At the r2SCAN on HSE06 geometries level, the La–W complex (LaZr–WHf) in ordered Hf0.5Zr0.5O2 (Pc) (polar orthorhombic phase, Hf and Zr in alternate (001) planes, charge 0, spin 1/2, about C1 symmetry, nucleus: Zr with 7 O at 2.03 to 2.26 Å, 3.46 Å from the atom with the most spin) (remark: hardly checked against measurements for such a metal; the isotropic part is numerically unsure by about 3 MHz; the isotropic part lacks core polarization; in a test radical the isotropic part was over 25% off the all-electron value) shows a ⁹¹Zr Fermi contact term A_iso of -7.25 MHz. At the PBEsol on HSE06 geometries level, the Nb–vacancy complex (NbZr–VO) in monoclinic ZrO2 (P21/c) (charge -2, spin 1/2, on the O site with 4 Zr at a mean 2.21 Å, about C1 symmetry, nucleus: Zr with 7 O at 2.05 to 2.28 Å, 3.47 Å from the atom with the most spin) (remark: hardly checked against measurements for such a metal; the isotropic part is numerically unsure by about 3 MHz; the isotropic part lacks core polarization) shows a ⁹¹Zr Fermi contact term A_iso of -9.57 MHz.